* BaPdAg2Ga4 (R-3m), Cu_{Pd} center, 1/4 substitution: SG4 DOS near EF (about ±0.4 eV) 0.407 states/eV per atom
* Li2HfBr6 (P-31m), two-dimensional crystal, layer count 2: HSEsol calculated Eg^dir 4.520 eV
* Ti4Mo2CoNi (I4/mmm): MS-PBEl DOS near EF (about ±0.4 eV) 0.914 states/eV per atom, ΔH_mix relative to Ti2MoNi (P4/mmm) and Ti2MoCo (P4/mmm) 22.30 meV/atom
* Mg3Ag3Zn2 (Immm), (100) surface, 8.3 Å film: DFT-r2SCAN (remark: doubtful) DOS near EF (about ±0.2 eV) 0.220 states/eV per atom
* Sc2Co2Si (100) surface (Immm), 3.8 Å thick layer: DFT (LDA) workfunction 3.8 eV
* MnRuIrGe (F-43m): PET-OMat-S (machine-learned potential) atomic volume 14 A^3/atom
* BaSiSe3 (C2/m): rev-vdW-DF2 (remark: doubtful) harmonic mean of the directional hole effective masses 1.124 mₑ
* Mo2ReSe6 (Cm), two-dimensional crystal, layer count 2: rVV10 workfunction 4.2 eV
* Pb3Cd4S5Se2 (P1), Sn_{Pb} center (site 3 of 3), 1/6 substitution: MS1 (remark: doubtful: it includes the strain energy of another functional's geometry) ΔE_sub 0.3 eV
* Rb4SSe (101) surface (P4/mmm), 18.0 Å thick layer: DFT (LDA) calculated band gap Eg 1.6 eV
* CuHgInTe3 (010) surface (Cm), 8.9 Å thick layer: HISS EA 3.7 eV
* Co3Pt (I4/mmm): DFT-HSE06 DOS near EF (about ±0.2 eV) 0.347 states/eV per atom, spin polarization near EF -46.49 %, highest spin moment of any atom 2.184 μ_B
* LiFeW2O8 (C2/c), Ni_{Fe} center, 1/4 substitution: DFT-HSE06 (remark: not the ground state) calculated E_gap (HOMO-LUMO) 1.875 eV, total spin moment per cell 16 μ_B, highest spin moment of any atom 4.165 μ_B
* Hf2ZrC2 (R-3m), Nb substituting for Zr, 1 in 7: DFT-HSE06 DOS near EF (about ±0.4 eV) 0.382 states/eV per atom
* RhTeBr (P21/m), sheet, 1 layer: HSE06+D3 calculated band gap Eg 1.3 eV
* MgHgZn2Te4 (11-20) surface (P3m1), 6.6 Å thick layer: DFT-PBEsol calculated band gap Eg 1.8 eV
* In6Al7 (R-3m): DFT-r2SCAN (remark: doubtful) DOS near EF (about ±0.4 eV) 0.376 states/eV per atom
* WIrRhAl (I4/mmm): DFT-HSE06 atomic volume 14 A^3/atom
* double perovskite Cs2NaLaCl6, Ca_{Na} center, 1/4 substitution: DFT-PBEsol (remark: doubtful: the moment doesn't fit the electron count, so bands are partly filled on this k-mesh) total spin moment per cell 0.500 μ_B, highest spin moment of any atom 0.041 μ_B
* EuHBr (P4/nmm), (100) surface, 10.1 Å film: DFT-r2SCAN highest spin moment of any atom 6.598 μ_B
* ZrTiCoPd (110) surface (P4mm), 4.2 Å thick layer: HISS calculated band gap Eg 0.0 eV
* SrLaIr2Ge4 (010) surface (Amm2), 11.0 Å thick layer: DFT-r2SCAN mean NN distance 2.625 angstrom, film thickness (nucleus to nucleus) 9.167 angstrom, minimum distance between any two atoms 2.393 angstrom
* La2Rh3Ni (R-3m), Co_{Rh} center, 1/12 substitution: optB88-vdW DOS near EF (about ±0.4 eV) 0.710 states/eV per atom
* Mn2FeGeN (I4/mcm): BEEF-vdW (remark: doubtful: a missing or small moment may come from starting with too little spin, or none) DOS near EF (about ±0.4 eV) 1.103 states/eV per atom
* CaTiIr2Ge (I-4m2), (100) surface, 6.0 Å film: DFT-HSE06 calculated band gap Eg 0.0 eV
* Ba2Mg4In3Ga (P-4m2), neutral Vac_{Mg} center (site 2 of 3), 30-atom supercell, elemental reference states: PET-OMAD-S (machine-learned potential) ΔEf 1.2 eV
* Sc2SnS4 (P4/mmm): PET-OMat-S (machine-learned potential) G_VRH 42.50 GPa, E_Hill 106.6 GPa, elastic stiffness constant C11 168.7 GPa, elastic stiffness constant C12 13.90 GPa, elastic stiffness constant C13 27.48 GPa, elastic stiffness constant C33 174.2 GPa
* RuPt2 (I4/mmm), neutral H_{i} center, calculated in a cell of 27 atoms: PBEsol+DMFT largest local d moment surviving at long times in the paramagnet 0.307 μ_B, largest instantaneous d-shell magnetic moment 1.619 μ_B
* filled skutterudite SrRu4Sb12: DFT-HSE06 DOS near EF (about ±0.4 eV) 0.483 states/eV per atom
* Ga4NAs2Sb (100) surface (I-42m), 8.3 Å thick layer: DFT-r2SCAN (remark: doubtful: the cells may differ in a second way, such as a distortion that only some of them made, so their differences needn't come from the stated change) E_surf 1.2 J m⁻²
* Ba2TlPCl2 (P-6m2): DFT (LDA) calculated largest energy gap near the Fermi level 0.508 eV, calculated E_gap (HOMO-LUMO) 0.508 eV
* YbGd2In3 (P-3m1): PBEsol+SOC (remark: 4f moments left out) magnetization M 2.4 Bohr magnetons per atom